Simulation summary

With HISS, we obtain for C_O accompanied by added H near the interface of an a-SiO₂ layer on a-InGaZnO₄ (model #2) (1.7 Å into the a-SiO₂ from interface 1) (remark: one site in one model; one charge is only metastable; the same calculation in HSE06 missed its lab check) an ε(0/-1) − E_VBM, a-InGaZnO₄ of 4.45 eV.
Calculations on an O vacancy near the interface of amorphous Al2O3 on amorphous InGaZnO4 (6.6 Å into the amorphous InGaZnO4 from interface 2) with TASK (remark: one site in one model; a metastable level in HSE06; the glass itself may hold the carrier; includes a wider rearrangement of the stack; a lower structure may be missing; the same calculation in HSE06 missed its lab check) yield an ε(+2/+1) − E_VBM, a-InGaZnO₄ of 2.42 eV.